At the transition-state theory on HSE06-D3(BJ)//r²SCAN+rVV10 level, the reaction O-SiMe3* + NH3 → O-H* + SiMe3(NH2) (inhibitor's displacement; following O-H* + SiMe3(NMe2) → O-SiMe3* + HNMe2; the grafted Si is bonded to one O of the surface) on α-cristobalite SiO2(101) with 4.9 single silanols per nm² (1.63 nm² cell) (remark: not checked against measurements; a higher saddle may lie on the way) shows a log10 of the rate constant of crossing the barrier in s⁻¹ (from the adsorbed state, 300 °C) of -4.5 and a log10 of the rate constant of crossing the barrier in s⁻¹ (from the adsorbed state, 400 °C) of -2.1.
According to hybrid DFT (HSE06), Mn on Ga's site in zinc-blende GaSb (F-43m) (remark: this method missed its lab check) has a highest stable charge of 0.00 e and a lowest stable charge of -1 e.
According to r²SCAN+rVV10//rev-vdW-DF2, CH3OH on the mixed cobalt/silicon-terminated CoSi (100) surface (remark: the same calculation in rev-vdW-DF2 missed its lab check on binding energies; the slab's lower magnetic state isn't used) has a harmonic free energy of adsorption at 10 Pa (200 °C) of 0.21 eV, a harmonic free energy of adsorption at 10 Pa (300 °C) of 0.45 eV and a harmonic free energy of adsorption at 10 Pa (400 °C) of 0.68 eV.
According to HSE06//r²SCAN+rVV10, the reaction 1/2 N2(g) → N(surface) on germanium (100) surface, initially bare with p(2×2) buckled dimers, with 12.5 × 10¹⁴ N atoms/cm² adsorbed (lateral cell area of 1.28 nm²) (remark: r2SCAN+rVV10 missed its lab check on metals; a rebuilt layer, which a real surface needn't reach) has a mean reaction energy (from zero up to this coverage) of 0.25 eV and a mean reaction energy (from 9.4 per nm² up to this coverage) of 0.21 eV.
At the DFT (r2SCAN) level, an In atom (bonded to 5 O; 3.75 Å from the defect) at an O vacancy holding one H (charge +1; as H on metal; the missing O was bonded to 2 In and 2 Ga; nearest metals In at 2.2 Å, Ga at 2.4 Å, Ga at 2.4 Å, In at 2.8 Å and Ga at 3.4 Å) in non-crystalline In-Ga oxide of metal composition In:Ga = 1:1 (remark: not checked against measurements; a learned potential made the glass; without the cell's charged background, about 0.2 eV higher per unit of positive charge; with the core hole its sign may differ) shows an initial-state In 1s binding-energy shift (relative to its element's mean in the defect-free film) of -0.07 eV and an initial-state In 1s binding-energy shift (relative to the same atom without the defect) of -0.26 eV.
According to r²SCAN on r²SCAN+rVV10 geometries, an F atom (bonded to Mo, and to Hf of the surface; one of 3 alike) of intact adsorbed MoF6 on clean m-HfO2(-111) (surface concentration Γ = 0.76 nm⁻²) (remark: at best metastable, as a reacted form is lower) has a Bader charge of F (ground state) of -0.67 e, a Bader charge of F (with the core hole, counting its charge) of 0.00 e, an adsorbate's gain of Bader electrons with the core hole (which overstates the charge transfer) of 0.26 and a range of the initial-state F 1s shifts over the like atoms (highest less lowest) of 0.19 eV.
At the DFT (r2SCAN) level, the γ-line for a rigid shift of 1/2[1-10] on the (111) plane of GaAs (F-43m, #216) (glide-type plane, not shuffle) (remark: not checked against measurements) shows a unstable stacking fault energy (also relaxed sideways) of 1332 mJ/m² and a fraction of the slip at the energy's maximum (also relaxed sideways) of 0.75.
At the DFT (r2SCAN) level, the 18 Ga atoms in amorphous In-Ga-Zn oxide (In:Ga:Zn = 2:1:1) (defect-free, quenched sample 6) (remark: such values missed their lab check; a learned potential made the glass) shows a mean size of the quadrupole coupling C_Q of ⁷¹Ga (over all) of 17.0 MHz, a mean size of the quadrupole coupling C_Q of ⁷¹Ga (over the 13 bonded to 4 O) of 17.5 MHz and a mean size of the quadrupole coupling C_Q of ⁷¹Ga (over the 5 bonded to 5 O) of 15.6 MHz.
According to DFT (r2SCAN), regular Zn-O bond near the a-HfO2/a-InGaZnO4 interface (0.4 Å into the amorphous HfO2 from interface 1, total charge 0, reaction: among the atoms of Zn-O + HF, a step that breaks Ga-O, Ga-O, Zn-O, Zn-O, O-H, Hf-O and Hf-O and forms Zn-O, O-H and Hf-O) (remark: one path at one site in one model; a more direct path may be much lower; more than one step, with one saddle converged; not checked against measurements) has a forward barrier of 1.90 eV and a reverse barrier of 2.06 eV.
At the r²SCAN+rVV10//rev-vdW-DF2 level, an adlayer of vtms on Cu(111) (0.9 nm² cell, vtms: vinyltrimethylsilane, SiC5H12) (remark: not checked against measurements) shows a mean adsorption energy per adsorbate (negative if bound) (1.1 per nm²) of -0.91 eV and a mean adsorption energy per adsorbate (negative if bound) (2.2 per nm²) of -0.88 eV.
According to binary-encounter-Bethe (BEB) theory on Hartree-Fock orbitals with an ωB97M-V threshold, gaseous WEtCl5 (name: pentachloro(ethyl)tungsten) (remark: not checked against measurements; Hartree-Fock's electronic state may differ from DFT's) has a peak total electron-impact ionization cross section of 24.1 Å² and an electron energy at the peak of the ionization cross section of 74 eV.
According to transition-state theory on optB88-vdW//r²SCAN+rVV10, benzenethiol adsorbed on clean Ru(0001) surface (lateral cell area: 1.01 nm²) (remark: not checked against measurements) has a Arrhenius activation energy of molecular desorption (250 °C) of 2.79 eV, a log10 of the rate constant of molecular desorption in s⁻¹ (150 °C) of -13.8, a log10 of the rate constant of molecular desorption in s⁻¹ (250 °C) of -7.4, a log10 of the rate constant of molecular desorption in s⁻¹ (350 °C) of -3.1 and a log10 of the rate constant of molecular desorption in s⁻¹ (450 °C) of 0.0.